compound & symmetry & system & functional & formation energy [eV] \\
\hline
AsNbO$_4$ & P-1 & neutral Cu in an interstitial position, 36 atoms per supercell, pure elements as reference & r2SCAN+D3(BJ) & 1.86 \\